r2SCAN's bands fitted to HSE06's (with spin-orbit coupling) predicts that monoclinic Zn2Ni3O8 (C2/m) has a band gap of the bands used, in HSE06 with spin-orbit coupling, negative for an overlap of 2.32 eV.

r2SCAN's bands fitted to HSE06's (with spin-orbit coupling) predicts that cubic Cs2MgCdBr6 (Fm-3m) (temperature: 600, bands: hse06, doping: 21) has a band gap of the bands used, in HSE06 with spin-orbit coupling, negative for an overlap of 2.74 eV.